HNMe2 adsorbed on hydroxylated monoclinic HfO2(-111), with 2.3 terminal OH, 2.3 bridging OH and 2.3 H2O per nm² (non-dissociative adsorption, θ = 0.76 nm⁻²) was studied in r2SCAN+rVV10, where its shortest bond from adsorbate N to surface Hf equals 2.48 Å and its largest change in C-N bond length on adsorption equals 0.027 Å.
Within r2SCAN on r2SCAN+rVV10 geometries, reacted F2 (split into FHO (with OH from the slab, with no bond to the surface) and F (on Si)) on hydroxylated α-quartz SiO2(0001) (9.7 geminal OH/nm²) (adsorbed at an areal density of 0.70/nm²) (remark: other products may be lower) is found to have a shift of the vacuum level by the adsorbate (relative to the adsorbate-free surface) of 0.11 eV.